Calculated properties

Within r2SCAN+U, O6 V2 W1 Zn1 (No. 146) is found to have a bulk modulus K of 90 GPa. Within r2SCAN+U, V2Mo3O14 (Pna21) is found to have a bulk modulus K of 46 GPa. Within r2SCAN, Be2 Te3 Zn1 (No. 44) is found to have a bulk modulus K of 56 GPa. Within r2SCAN, ordered K0.125Li0.875O (No. 164) is found to have a bulk modulus K of 73 GPa. PtGeS (Pca21) was studied in r2SCAN+rVV10, where its bulk modulus K equals 154 GPa. Sc3MgB4N2 (R-3m) was studied in r2SCAN, where its bulk modulus K equals 184 GPa. Within r2SCAN, Li2Mn2N3 (C2/m) is found to have a bulk modulus K of 73 GPa. ordered W0.5Mo0.5O2 (No. 109) was studied in r2SCAN+U, where its bulk modulus K equals 230 GPa. Within r2SCAN, Sc3Mg10N2 (R-3m) is found to have a bulk modulus K of 56 GPa. Within r2SCAN+rVV10, As2 Ge1 Se3 (No. 92) is found to have a bulk modulus K of 20 GPa. Within r2SCAN, MgB2C2 (Pnnm) is found to have a bulk modulus K of 147 GPa. Within r2SCAN+rVV10, Ag1 Cd1 In1 S3 (No. 8) is found to have a bulk modulus K of 62 GPa.